Computed values

We ran HSE06 at r2SCAN's lattice on the Mg_{Si}–Cl_{C} pair in 4H-SiC (4H structure, charge state -1, defect point group C1) and found that its mean Mg–C distance (defect Mg to 3 C neighbours) is 2.023 Å.